DFT results

solid Gd(hmds)(C5Me5)2, molecular crystal, sp. gr. P-3, Z(primitive) = 6, assumed isotypic with the La analogue / rev-vdW-DF2 / ⟨Gd–N⟩: 2.285 Å / ⟨Gd–C⟩: 2.728 Å / shortest non-bonded C...H distance between molecules: 2.58 Å / closest approach of hydrogen atoms in different molecules: 2.12 Å / closest approach of carbon atoms in different molecules: 3.45 Å
gaseous S(NEtMe)2, name: bis(ethylmethylamido)sulfur / r2SCAN-D4//ωB97X-D3(BJ) (remark: not checked against measurements; the ion is at best metastable) / electron affinity (adiabatic, anion in loosely held pieces): -0.12 eV / vertical electron detachment energy of the weakly bound anionic fragment complex: 1.92 eV